Computed values

[HSE06 + SOC] Sr2PbO4 [Pbam], electrons: 600 K Seebeck coefficient when doped to 1e+18 carriers per cubic centimeter = -468 μV K⁻¹, 600 K Seebeck coefficient when doped to 1e+19 carriers per cubic centimeter = -273 μV K⁻¹, 600 K Seebeck coefficient when doped to 1e+20 carriers per cubic centimeter = -107 μV K⁻¹